Computed values

Crystal; Case; Theory; Remark; Result
cubic BN (F-43m) doped with S on 1.56% of the N sites (1.3×10²¹ cm⁻³); periodically doped with neutral impurities, r2SCAN cell parameters from before doping, excluding SOC; HSE06 on r2SCAN geometries; not checked against measurements; "Fermi level above the conduction band edge (undoped host with as many electrons in rigid bands) 0.494 eV; density of states at the Fermi level (undoped host with as many electrons in rigid bands) 4.2e+21 per eV per cm³"
BAs (F-43m) with 6.25% of the As atoms replaced by Te (2.3×10²¹ cm⁻³); periodically doped with neutral impurities, r2SCAN cell parameters from before doping, excluding SOC; HSE06 on r2SCAN geometries; not checked against measurements; Fermi level above the conduction band edge (undoped host with as many electrons in jellium) 0.459 eV
2H-MoSe2 (space group P63/mmc) with Br replacing 2.08% of the Se atoms (6.7×10²⁰ cm⁻³); bulk layered structure, periodically repeated neutral impurities, r2SCAN+rVV10 lattice of the pure host, spin-orbit coupling not included; LAK on r2SCAN+rVV10 geometries; not checked against measurements; "Fermi level above the conduction band edge (undoped host with as many electrons in rigid bands) 0.130 eV; density of states at the Fermi level (undoped host with as many electrons in rigid bands) 8.2e+21 per eV per cm³"
GaN (P63mc) with Zr on 1.39% of the Ga sites (6.1×10²⁰ cm⁻³); periodic array of neutral dopants, at the undoped r2SCAN lattice, no spin-orbit coupling; r²SCAN; not checked against measurements; Fermi level above the conduction band edge 0.947 eV
ZnSe (F-43m) with 6.25% of the Se atoms replaced by Br (1.4×10²¹ cm⁻³); periodically doped with neutral impurities, r2SCAN cell parameters from before doping, excluding SOC; TASK on r2SCAN geometries; "not checked against measurements; the sampled k-points may miss some valleys"; Fermi level above the conduction band edge (undoped host with as many electrons in jellium) 1.226 eV
In-site-doped In2O3 (Ia-3) with [Hf]/([Hf] + [In]) = 1.56% (4.8×10²⁰ cm⁻³); r2SCAN cell dimensions of the dopant-free crystal, periodic neutral dopants on 6-coordinate sites with O ligands, local point group 2, spin-orbit effects excluded; LAK on r2SCAN geometries; "not checked against measurements; another form is close in energy, and other methods may prefer it"; "Fermi level above the conduction band edge (undoped host with as many electrons in rigid bands) 0.813 eV; density of states at the Fermi level (undoped host with as many electrons in rigid bands) 1.1e+21 per eV per cm³"
α-Ga2O3 (R-3c) with Zr on 1.56% of the Ga sites (6.5×10²⁰ cm⁻³); periodic array of neutral dopants, at the undoped r2SCAN lattice, no spin-orbit coupling; r²SCAN; not checked against measurements; "Fermi level above the conduction band edge (undoped host with as many electrons in rigid bands) 0.883 eV; density of states at the Fermi level (undoped host with as many electrons in rigid bands) 1.3e+21 per eV per cm³"
GaAlAs2 (P-4m2) with Se on 6.25% of the As sites (1.4×10²¹ cm⁻³); ordered alloy, periodic array of neutral dopants, at the undoped r2SCAN lattice, no spin-orbit coupling; r²SCAN; not checked against measurements; "Fermi level above the conduction band edge (undoped host with as many electrons in rigid bands) 0.552 eV; density of states at the Fermi level (undoped host with as many electrons in rigid bands) 7.2e+21 per eV per cm³"
F-43m ZnSe host with chlorine incorporated at 3.12% of the selenium lattice positions (6.9×10²⁰ cm⁻³); periodically doped with neutral impurities, r2SCAN cell parameters from before doping, excluding SOC; r²SCAN; "not checked against measurements; the sampled k-points may miss some valleys"; Fermi level above the conduction band edge (undoped host with as many electrons in jellium) 1.167 eV
Ga-substituted Zn2SnO4 (P4122) (3.12% Zn-site substitution, [Ga] = 7.7×10²⁰ cm⁻³); r2SCAN cell dimensions of the dopant-free crystal, periodic neutral dopants on 6-coordinate sites with O ligands, local point group 2, spin-orbit effects excluded; LAK on r2SCAN geometries; "not checked against measurements; another form is close in energy, and other methods may prefer it"; Fermi level above the conduction band edge (undoped host with as many electrons in jellium) 0.947 eV
P-doped ZnO (P63mc, 1.39% of Zn sites substituted, 5.9×10²⁰ cm⁻³); non-SOC calculation, ordered array of charge-neutral dopants, undoped r2SCAN cell parameters, dopant point group 3m; TASK on r2SCAN geometries; not checked against measurements; "Fermi level above the conduction band edge (undoped host with as many electrons in rigid bands) 1.400 eV; density of states at the Fermi level (undoped host with as many electrons in rigid bands) 2.5e+21 per eV per cm³"
Hf-doped GaN (P63mc, 1.39% of Ga sites substituted, 6.1×10²⁰ cm⁻³); periodically doped with neutral impurities, r2SCAN cell parameters from before doping, excluding SOC; r²SCAN; not checked against measurements; "Fermi level above the conduction band edge (undoped host with as many electrons in rigid bands) 0.968 eV; density of states at the Fermi level (undoped host with as many electrons in rigid bands) 1.3e+21 per eV per cm³"